First-principles data

According to HSE06, a substitutional In atom next to a substitutional In atom (In_Si–In_Si) in diamond cubic Si (charge -1, spin 1/2, about D3d symmetry, nucleus: In with 3 Si at 2.51 Å and 1 In at 2.78 Å, part of the defect and with the most spin, mean of 2 alike) (remark: the isotropic part lacks core polarization) has a principal ¹¹⁵In hyperfine coupling constant of smallest magnitude of -75.7 MHz, an intermediate-magnitude principal value of the ¹¹⁵In hyperfine tensor of -75.7 MHz and a largest-magnitude principal value of the ¹¹⁵In hyperfine tensor of 334 MHz.

At the ωB97M-V/SMD//B3LYP-D4 level, HF2⁻-induced splitting of Si(CH3)3-NHSiH3 (SiCN model cluster) at its Si–N bond under aqueous conditions (1 M etchant, 3 more waters treated explicitly, associative channel) (remark: this method missed its lab check) shows an electronic energy of the pre-reaction complex with respect to the separated reactants of -34.2 kJ mol⁻¹, an E_el(TS1, Si-F formation) − E_el(separated reactants) of 12.9 kJ mol⁻¹, an electronic energy ΔE of the addition intermediate referenced to the free reactants of -21.3 kJ mol⁻¹, an electronic energy ΔE of the second TS (rupture of the Si–N bond) measured from the separated reactants of -19.5 kJ mol⁻¹ and a ΔE_elec of the product complex vs. separated reactants of -65.0 kJ mol⁻¹.

According to HSE06 + Boltzmann transport with a constant mean free path, NbRh in Pmma (r2SCAN-relaxed structure, b < c < a) (remark: the same calculation in r2SCAN missed its lab check) has a single-band carrier concentration at 295 K from the absolute value of the mean R_H of 5.16 ×10²² cm⁻³ and a Hall mobility μ_H at 295 K per nanometer of mean free path of 1.44 cm² V⁻¹ s⁻¹.

According to ωB97M(2)//PBE0-D3(BJ), the gas-phase reaction Sn(NiPr2)4 → Sn(NiPr2)3 + NiPr2 (remark: not checked against measurements) has a BDE at 298 K of 206.0 kJ mol⁻¹.

At the rev-vdW-DF2 level, the surface reaction SiH2I2_ad → SiH2I_ad + I_ad on Si-terminated MoSi2(112) (tetragonal phase) in the presence of 12.1 coadsorbed O per nm² (in-plane cell area 1.24 nm²) (remark: the layer has a lower arrangement that the search missed; the barrier may be too high, as the path starts above the reactants' lowest state; the surface itself rearranges; the layer rearranges into a higher form than its reference, and a lower one may exist; may include a further rebuilding of the surface) shows a silicon-iodine distance in the activated complex (bond being broken) of 2.67 angstrom, a magnitude of the TS imaginary frequency with the slab atoms held fixed of 99 cm⁻¹, a net charge on the adsorbate at the saddle point (Bader partitioning) of 0.07 e and a ZPVE correction to the forward barrier height of -0.04 eV.

According to r2SCAN ΔSCF on HSE06 geometries, a Zn atom (bonded to 4 O at 1.85 to 2.10 Å; 2.1 Å from the defect's centre; 1.4 Å into the amorphous HfO2 from the interface) at an O vacancy with added 2 F (charge 0; 0.8 Å into the amorphous HfO2 from the interface) in a stack of amorphous HfO2 on amorphous InGaZnO4 (remark: atoms' shifts narrowly missed their lab check; one small model of the interface; includes a wider rearrangement of the stack; atoms move off their sites) has a defect-induced shift in the Zn 2p binding energy of the same atom of 0.05 eV.

At the HISS level, a Ge dangling bond (backed by three Ge) near the interface of GeO2 on Ge(001) (model 2) (2.3 Å into the Ge from interface 1) (remark: one site in one model; the same calculation in HSE06 failed its lab check on Si and SiC) shows a thermodynamic charge-state transition energy (0/-1) from the top of the germanium valence band of 0.26 eV.

According to LAK on r2SCAN geometries, a Ga atom (bonded to 4 O; 3.08 Å from the defect) at interstitial H (charge -1; as a hydroxyl; nearest metals Zn at 2.3 Å, Ga at 2.4 Å, Zn at 2.9 Å, In at 2.9 Å and Ga at 3.0 Å) in amorphous InGaZnO_x (In/Ga/Zn molar ratio 1/2/1) (remark: such values missed their lab check; a learned potential made the glass; metals trap two of the electrons, and in HSE06 such forms are almost never as stable as charge +1; includes a lasting rearrangement of the glass) has a ⁷¹Ga QCC (C_Q) of -17.6 MHz.